Calculations on schafarzikite-type zinc antimonite with the study of doping limits (r2SCAN, against HSE06's band edges) yield an n-type doping limit below the conduction band minimum of 0.39 eV and a p-type doping limit above the VBM of 1.36 eV.